Within DFT-r2SCAN, H_i in a-In-Si-Zn-O (In:Si:Zn = 3:1:2) (total charge -1, r(H–In)₁ = 1.99 Å, r(H–In)₂ = 2.01 Å, r(H···O) = 2.43 Å to the nearest O) (remark: a learned potential made the glass; this method's wavenumbers just missed their lab check) is found to have a highest harmonic wavenumber of H of 1203 cm-1 and a Bader charge of H of -0.47 e.
Within DFT-r2SCAN, an O vacancy holding one H in amorphous Sn-Zn oxide (Sn:Zn = 2:1) (charge -1, with H bonded to Sn at 1.85 Å, and 2.48 Å from the nearest O) (remark: a learned potential made the glass; this method's wavenumbers just missed their lab check) is found to have a highest harmonic wavenumber of H of 1459 cm-1 and a Bader charge of H of -0.50 e.